Si3As4 (P-43m, cubic) by perturbation theory (r2SCAN) => ε∞ used in AMSET 13.5
SrBi2Te4 (R-3m), temperature: 600, bands: hse06, carriers: electrons, doping: 19 by perturbation theory (r2SCAN) => ε∞ used in AMSET 13.7
ZnBeSi2P4 (I-4, tetragonal), temperature: 600, bands: hse06, carriers: holes, doping: 19 by perturbation theory (r2SCAN) => ε∞ used in AMSET 9.1
Cd4TeSe3 (Pmm2, orthorhombic) by perturbation theory (r2SCAN) => ε∞ used in AMSET 6.9
ScBi2S4Cl (C2/m, monoclinic) by perturbation theory (r2SCAN) => ε∞ used in AMSET 8.6
AlKTe2 (I4/mcm, tetragonal) by perturbation theory (r2SCAN) => ε∞ used in AMSET 5.7
AgScSe2 (P212121) by perturbation theory (r2SCAN) => ε∞ used in AMSET 9.6
Ga4GeSb2S (I-42m) by perturbation theory (r2SCAN) => ε∞ used in AMSET 14.0
SnMgCu2S4 (P-42m, tetragonal) by perturbation theory (r2SCAN) => ε∞ used in AMSET 8.4
ZnAg2SiTe4 (I-4, tetragonal) by perturbation theory (r2SCAN) => ε∞ used in AMSET 9.2
corundum-type In2S3 by perturbation theory (r2SCAN) => ε∞ used in AMSET 7.8
Zn2MgP2 (P-3m1, trigonal) by perturbation theory (r2SCAN) => ε∞ used in AMSET 10.6